{"compound": "silica (SiO2)", "space_group": "P4_12_12", "system": "at a pressure of 4 GPa", "method": "non-SCC DFTB (tight binding)", "enthalpy difference with respect to the P63/mmc structure [meV per atom]": -127.3}